Task: estimate the ωB97M-V//ωB97X-D3(BJ) result for formation of the Mo(CO)₂⁻ product ion from gas-phase Mo(CO)₂(PH₃)⁻ by PH₃ loss (remark: not checked against measurements).
Answer: dissociation energy at 0 K 1.48 eV

Task: estimate the ωB97M-V//ωB97X-D3(BJ) result for the gas-phase dissociation WOCl4(OMe2)⁻ → WOCl3(OMe2) + Cl⁻ (remark: not checked against measurements).
Answer: dissociation energy at 0 K 2.38 eV

Task: estimate the ωB97M-V//ωB97X-D3(BJ) result for the gas-phase dissociation HfCp2Br2⁻ → HfCp2Br⁻ + Br (remark: not checked against measurements).
Answer: dissociation energy at 0 K 4.28 eV

Q: What does ωB97M-V//ωB97X-D3(BJ) give for the gas-phase dissociation Cu(acac)(PF3)⁻ → Cu(PF3)⁻ + acac (acac: acetylacetonato) (remark: not checked against measurements)?
A: The dissociation energy at 0 K is 3.45 eV.

Task: estimate the ωB97M-V//ωB97X-D3(BJ) result for the breakup of the free negative ion BOF₂⁻ into BOF and F⁻ fragments (remark: not checked against measurements).
Answer: dissociation energy at 0 K 3.48 eV

Q: What does ωB97M-V//ωB97X-D3(BJ) give for F loss from SnF₃I⁺ to give SnF₂I⁺ in the gas phase (remark: not checked against measurements)?
A: The dissociation energy at 0 K is 2.90 eV.

Task: estimate the ωB97M-V//ωB97X-D3(BJ) result for the gas-phase dissociation AlH(OtBu)⁻ → Al(OtBu) + H⁻ (remark: not checked against measurements).
Answer: dissociation energy at 0 K 1.73 eV

Q: What does ωB97M-V//ωB97X-D3(BJ) give for the gas-phase dissociation Sn(CH2tBu)Cl3⁻ → Sn(CH2tBu)Cl2⁻ + Cl (remark: not checked against measurements)?
A: The dissociation energy at 0 K is 2.40 eV.

Q: What does ωB97M-V//ωB97X-D3(BJ) give for the gas-phase dissociation SnMe3(SiH3)⁺ → SnMe2(SiH3) + CH3⁺ (remark: not checked against measurements)?
A: The dissociation energy at 0 K is 4.28 eV.

Q: What does ωB97M-V//ωB97X-D3(BJ) give for the gas-phase dissociation AcOnBu⁺ (rearranged) → CH3CH2CH2CHOC(O)CH3 + H⁺ (parent molecule: butyl acetate) (remark: not checked against measurements)?
A: The dissociation energy at 0 K is 8.69 eV.

Task: estimate the ωB97M-V//ωB97X-D3(BJ) result for the gas-phase dissociation MoMeF⁺ → MoMe⁺ + F (remark: not checked against measurements).
Answer: dissociation energy at 0 K 4.45 eV

Q: What does ωB97M-V//ωB97X-D3(BJ) give for the gas-phase dissociation RuCl2(CO)3⁻ → RuCl2(CO)2⁻ + CO (remark: not checked against measurements)?
A: The dissociation energy at 0 K is 0.75 eV.

Task: estimate the ωB97M-V//ωB97X-D3(BJ) result for the gas-phase dissociation SiH2Me⁻ → SiH2⁻ + CH3 (remark: not checked against measurements).
Answer: dissociation energy at 0 K 2.86 eV

Task: estimate the ωB97M-V//ωB97X-D3(BJ) result for F loss from AuF₃⁺ to give AuF₂⁺ in the gas phase (remark: not checked against measurements).
Answer: dissociation energy at 0 K 1.07 eV

Q: What does ωB97M-V//ωB97X-D3(BJ) give for the gas-phase dissociation HNO⁻ → NO⁻ + H (remark: not checked against measurements)?
A: The dissociation energy at 0 K is 2.27 eV.

Q: What does ωB97M-V//ωB97X-D3(BJ) give for the gas-phase dissociation BMe(OMe)⁻ → BMe + OCH3⁻ (remark: not checked against measurements)?
A: The dissociation energy at 0 K is 3.28 eV.

Task: estimate the ωB97M-V//ωB97X-D3(BJ) result for the gas-phase dissociation InHEt⁺ → InEt + H⁺ (remark: not checked against measurements).
Answer: dissociation energy at 0 K 8.80 eV

Q: What does ωB97M-V//ωB97X-D3(BJ) give for Br loss from BOBr⁺ to give BO⁺ in the gas phase (remark: not checked against measurements)?
A: The dissociation energy at 0 K is 5.36 eV.

Task: estimate the ωB97M-V//ωB97X-D3(BJ) result for the gas-phase dissociation LaH(OMe)2⁺ (rearranged) → LaH(OMe) + OCH3⁺ (rearranged) (remark: not checked against measurements).
Answer: dissociation energy at 0 K 5.02 eV

Q: What does ωB97M-V//ωB97X-D3(BJ) give for the gas-phase dissociation SnMeBr⁻ → SnBr + CH3⁻ (remark: not checked against measurements)?
A: The dissociation energy at 0 K is 3.55 eV.

Task: estimate the ωB97M-V//ωB97X-D3(BJ) result for the breakup of the free negative ion CCl₂Br₂⁻ into CCl₂Br⁻ and Br fragments (remark: not checked against measurements).
Answer: dissociation energy at 0 K 1.53 eV

Q: What does ωB97M-V//ωB97X-D3(BJ) give for the gas-phase dissociation Zn(OH)(iPr-amd)⁺ → Zn(iPr-amd) + OH⁺ (iPr-amd: N,N'-diisopropylacetamidinato) (remark: not checked against measurements)?
A: The dissociation energy at 0 K is 9.84 eV.

Task: estimate the ωB97M-V//ωB97X-D3(BJ) result for the breakup of the free negative ion LaI₂(OH)⁻ into LaI(OH)⁻ and I fragments (remark: not checked against measurements).
Answer: dissociation energy at 0 K 4.13 eV

Task: estimate the ωB97M-V//ωB97X-D3(BJ) result for the reaction C₂F₅Cl⁺(g) → CF₃CFCl(g) + F⁺(g) (parent molecule: chloropentafluoroethane) (remark: not checked against measurements).
Answer: dissociation energy at 0 K 10.55 eV

Task: estimate the ωB97M-V//ωB97X-D3(BJ) result for the breakup of the free negative ion CoBr(CO)₂⁻ into Co(CO)₂ and Br⁻ fragments (remark: not checked against measurements; the double hybrid and the other functionals disagree; unsure, as CCSD(T) disagrees; spin-contaminated).
Answer: dissociation energy at 0 K 1.69 eV

Task: estimate the ωB97M-V//ωB97X-D3(BJ) result for the gas-phase dissociation MoCp(allyl)(CO)⁺ → Mo(allyl)(CO) + Cp⁺ (remark: not checked against measurements; a ground state's spin is unsure).
Answer: dissociation energy at 0 K 6.71 eV

Task: estimate the ωB97M-V//ωB97X-D3(BJ) result for the breakup of the free negative ion OsCl₃⁻ into OsCl₂ and Cl⁻ fragments (remark: not checked against measurements).
Answer: dissociation energy at 0 K 2.44 eV

Task: estimate the ωB97M-V//ωB97X-D3(BJ) result for the breakup of the free negative ion ZnCl₂(AsH₃)⁻ into ZnCl(AsH₃) and Cl⁻ fragments (remark: not checked against measurements).
Answer: dissociation energy at 0 K 1.85 eV

Task: estimate the ωB97M-V//ωB97X-D3(BJ) result for the gas-phase dissociation SiF3(OSiMe3)⁻ → SiF2(OSiMe3)⁻ + F (remark: not checked against measurements; the ion is at best metastable; a dipole-bound anion wouldn't show in this basis).
Answer: dissociation energy at 0 K 4.18 eV

Task: estimate the ωB97M-V//ωB97X-D3(BJ) result for the gas-phase dissociation MoCl3(PMe3)2⁺ → MoCl3(PMe3)⁺ + PMe3 (remark: not checked against measurements).
Answer: dissociation energy at 0 K 2.05 eV

Task: estimate the ωB97M-V//ωB97X-D3(BJ) result for Cl loss from IrCl₂(NH₂)⁺ to give IrCl(NH₂)⁺ in the gas phase (remark: not checked against measurements).
Answer: dissociation energy at 0 K 3.22 eV

Q: What does ωB97M-V//ωB97X-D3(BJ) give for the reaction ClO₃F⁺(g) → ClO₃(g) + F⁺(g) (remark: not checked against measurements)?
A: The dissociation energy at 0 K is 7.27 eV.